[ωB97M-V//ωB97X-D3(BJ)] gas-phase dissociative electron attachment e⁻ + TiCpF → TiCp⁻ + F (remark: not checked against measurements; a ground state's spin is unsure): thermodynamic energy threshold E_thr at 0 K = 6.21 eV
[DFT (PBEsol)] wurtzite AlN with Li on 16.7% of the cation sites and P on 16.7% of the cation sites, stress-free, one quasi-random Al32Li8P8N48 cell (remark: not checked against measurements): unit-cell parameter a = 3.100 Å, c = 4.925 Å
[HSE06 ΔSCF on r2SCAN+rVV10 geometries] amorphous Al2O3 bearing 7.2 fluorine atoms per square nanometer, surface Al atom (bonded to F and 4 O, and to O of the adsorbate; 1.8 Å below the adsorbate-free surface's top heavy atom) beside intact adsorbed CoCp(CO)2, surface coverage 0.90 nm⁻² (remark: its lab check passed, but had no case like this; one small patch, and a learned potential made the glass; the surface is metastable, as it has a lower form; its calibration, in a metal, may not carry over; a bond of the surface opens): E_B(Al 2p3/2) (adsorbate-free surface E_vac = 0, calibrated to one experimental line) = 81.79 eV
[r2SCAN+rVV10] phosphosilicate glass with one P to eight Si (modelled as Si32P4O74), reaction P=O + H2O → P(OH)-OH of one molecule with one P=O bond, at one 1.46 Å bond picked as typical, with the attacked P bonded to 4 O, and the double bond's O to 1 P (remark: this method missed its lab check on reaction energies; the glass is a bond-switching model): ΔG_rxn (25 °C, each gas at 1 bar) = 0.89 eV, ΔG_rxn (400 °C, each gas at 1 bar) = 1.52 eV, ΔG_rxn (900 °C, each gas at 1 bar) = 2.32 eV
[RPA on r2SCAN's orbitals] amorphous SrTiO3 with one added Al atom, net charge +3, mean of the cells (remark: not checked against measurements; a learned potential made the glass; a lower path may be missing; from 1 of 2 cells): E_m − E_m(r2SCAN) for migration 10 Å from the lowest site = 0.00 eV
[ωB97M-V//ωB97X-D3(BJ)] gas-phase ion-pair formation e⁻ + HfI(NMe2)3 → Hf(NMe2)3⁺ + I⁻ + e⁻ (remark: not checked against measurements): thermodynamic energy threshold E_thr at 0 K = 6.56 eV
[PBE0-D3(BJ)/SMD//B3LYP-D4] breaking of the In-O bond in [In(OH)3-OSi(OH)3]⁻ (a model cluster for indium silicate) by HCl in aqueous solution, microsolvated by 3 additional waters, etchant at 1 mol L⁻¹ with its components already associated, alternative to the lowest-energy path found, new group first adds to the metal (remark: this method missed its lab check; the metal has fewer neighbors than in many solids, so may react far more easily than its film; the metal may hold too few waters; ωB97M-V's barriers on metals are below measured ones; forms with a further bridge, which can be much lower, were left out): ΔG‡(25 °C, largest rise from reactants or any earlier minimum) = 35.0 kJ/mol
[TASK on r2SCAN geometries] Ga-site-doped GaN (P63mc, [Si]/([Si]+[Ga]) = 6.25%, N_Si = 2.7×10²¹ cm⁻³), periodically repeated neutral dopants, lattice constants fixed at the undoped r2SCAN values, no SOC (remark: not checked against measurements): Fermi energy measured from the bottom of the conduction band for rigid filling of the undoped host bands with as many electrons = 1.897 eV, density of states at the Fermi energy for a rigid-band model of the pristine host with equal electron density = 3.5e+21 per eV per cm³
[ωB97M-V//r2SCAN+rVV10] fluorinated monoclinic HfO2(-111), with 18.3 F per nm², ligand transfer F* + BCl3 → Cl* + BFCl2, which hands Cl to a top Hf atom (originally bonded to 5 F and 3 O; already with 2 Cl in place of as many F; already 2.8 Å from its original site), 1.31 nm² cell (remark: r2SCAN+rVV10 missed its lab check on barriers; a higher saddle may lie on the way; other bonds change too; the starting surface has a lower form; the surface is metastable, as it has a lower form): ΔE‡ relative to the adsorbed state = 0.22 eV, maximum energy climb along the path through desorption, from any state to a later one = 1.08 eV
[RPBE//r2SCAN+rVV10] Ru(0001) + 11.9 Br/nm² (adsorbed on the bare surface), 0.76 nm² supercell (remark: a rebuilt layer, which a real surface needn't reach; r2SCAN+rVV10 missed its lab check on level shifts): work function Φ = 5.79 eV, Δφ vs. the unmodified surface = 0.99 eV
[DLPNO-CCSD(T)/CBS//B3LYP-D4 plus ωB97M-V/SMD solvation] aqueous cleavage of the Si-F bond of SiF3-F by HO2⁻ (keeping its O-O bond), 3 additional explicit H₂O, etchant at 1 mol L⁻¹, associative reaction path (remark: this method missed its lab check; no saddle was found, so a constrained structure stands in for it): activation free energy from the separated reactants to the first transition state (Si–O bond formation) at 25 °C = 19.9 kJ/mol
[B3LYP-D4/C-PCM] the first transition state in the aqueous cleavage of the Hf-O bond of Hf(OH)3-OHf(OH)3 (a cluster model of HfO2) by F⁻, no further explicit waters, etchant at 1 mol/L, a path on which the metal first binds the new group; at this point: Hf-F forms: length of the Hf–O bond to the leaving group = 1.975 Å, unsigned wavenumber of the imaginary mode = 56 cm^-1, length of the partially formed Hf-F bond = 3.102 Å, bond angle between the attacking and departing groups = 91 °